DFT results

ScTa11Nb20C16 [P3m1] was studied in HSE, where its electronic DOS in a window of about ±0.4 eV centered on the Fermi energy equals 0.258 states/eV per atom. Within GGA-PBEsol, Nb at the Ti position (site 2 of 2) in Zr2Ti3VC6 [P4/mmm] (site fraction 1/12) is found to have a substitution energy E_sub of 0.10 eV. Within r²SCAN, the (100) surface of LaAg2Al2 [P4/nmm] (8.8 Å film) is found to have a vacuum work function of 3.83 eV. Within GGA-PBEsol, Cs2IrOCl5(001) surface [Cmcm] (8.6 Å thin film) is found to have a total magnetic moment per atom of 0.22 μ_B/atom. Sc3SeS2(001) surface [Immm] (11.1 Å thin film) was studied in optB86b-vdW (remark: doubtful: it includes the strain energy of another functional's geometry), where its surface energy equals 1.40 J m⁻². Within HSE, a neutral Al vacancy (site 1 of 5) in ordered AlP0.8As0.2 [Cm] (vs. pure elements, 50 atoms/cell) (remark: doubtful: it includes the strain energy of another functional's geometry) is found to have a defect formation energy of 5.35 eV. Rb2GeClIBr2 [Immm] was studied in rSCAN, where its hole conductivity effective mass (directional harmonic mean) equals 0.125 m₀. Te at the S position (next to 2 Sn and 1 Zr) in ZrSn3S4Se4 [C2/m] (site fraction 1/8) was studied in r²SCAN+SOC (remark: doubtful: it includes the strain energy of another functional's geometry), where its substitution energy E_sub equals 0.84 eV. Within r²SCAN+rVV10, a neutral Mg vacancy (site 2 of 2) in Sr2Mg2Sb3 [P-1] (vs. pure elements, 28 atoms/cell) (remark: doubtful: it includes the strain energy of another functional's geometry) is found to have a defect formation energy of 2.54 eV. Within BEEF-vdW, Al at the Zn position in BaZnGe3 [I4mm] (site fraction 1/5) is found to have an electronic DOS in a window of about ±0.4 eV centered on the Fermi energy of 0.324 states/eV per atom. A neutral S vacancy in ordered ScTe0.5S0.5 [R3m] (28-site supercell) was studied in r²SCAN, where its mean radial displacement of the defect's first coordination shell (positive outward) equals -0.013 Å and its maximum change in position of a host atom equals 0.081 Å. Within HSE, neutral Cd on the K site (8-fold site) in K4CdCl6 [R-3c] (44-site supercell) is found to have a calculated widest band gap in the vicinity of the Fermi level of 2.680 eV, a calculated occupied-unoccupied gap of 1.323 eV, a net spin magnetisation per cell of 1 Bohr magnetons and a maximum local spin moment of 0.383 Bohr magnetons.